PBEsol on r2SCAN+rVV10 geometries run on unsupported (001) nanosheet comprising 6 cationic layers of m-HfO2 (P21/c), 2×1 in-plane supercell, bare slab, 1 Ta replacing Hf plus 1 N replacing O in a 53 Å² cell, dopants one cation layer below the surface (remark: not checked against measurements) finished: E_sol (monoclinic TaON consumed, monoclinic HfO2 released) = 0.436 eV per Ta, Δ(E_vac,near − E_vac,far) on doping (faces near to and far from the dopants) = -0.21 eV
r2SCAN+rVV10 run on freestanding anatase-phase (I41/amd) TiO2 nanosheet with (101) faces and 6 cation layers, 2×1 in-plane supercell, bare slab, 1 Ta replacing Ti plus 1 N replacing O in a 39 Å² cell, dopants one cation layer below the surface (remark: not checked against measurements) finished: solution energy (taking up monoclinic TaON and giving off rutile TiO2) = 0.377 eV per Ta, Δ(E_vac,near − E_vac,far) on doping (faces near to and far from the dopants) = 0.30 eV